Computed values

At the DFT (r2SCAN) level, Cu2Al2SeS3 [C2] (-1% uniaxial strain along [010]) shows an E_strain of 0.371 meV/atom and a uniaxial stress (tension positive) of -0.624 GPa. According to r2SCAN+D3(BJ), trigonal Se [P3121] (+2% uniaxial strain along [0001]) has an E_strain of 2.076 meV/atom and a uniaxial stress (tension positive) of 1.245 GPa. According to DFT-PBEsol, Si4C3Ge [P-43m] (-1.5% biaxial strain in the (001) plane) has an E_strain of 5.341 meV/atom and an average in-plane normal stress (+ tensile, − compressive) of -4.645 GPa. At the AM05 level, chalcopyrite AgInSe₂ (ε_biax = +1.5% in the (110) plane, all other strains zero) shows an E_strain of 4.150 meV/atom and an average in-plane normal stress (+ tensile, − compressive) of 1.591 GPa. According to DFT (r2SCAN), AgCl₆Cs₂Rh [P-3m1] (biaxially strained by -2% in the (10-10) plane) has an E_strain of 2.012 meV/atom and an average in-plane normal stress (+ tensile, − compressive) of -0.575 GPa. At the DFT-PBEsol level, BaIO₆Rh [P312] (strained +2.25% in shear between [11-20] and [0001]) shows an E_strain of 0.820 meV/atom and a tangential stress of 0.756 GPa. At the PBEsol+D3(BJ) level, AgAl₃As₂Te₂ [P-4m2] (ε_biax = +1.6% in the (100) plane, all other strains zero) shows an E_strain of 5.968 meV/atom and an average in-plane normal stress (+ tensile, − compressive) of 2.280 GPa. At the DFT (r2SCAN) level, Al₃AsSb₂ [I-4m2] (biaxially strained by -1.2% in the (001) plane) shows an E_strain of 2.428 meV/atom and an average in-plane normal stress (+ tensile, − compressive) of -1.208 GPa.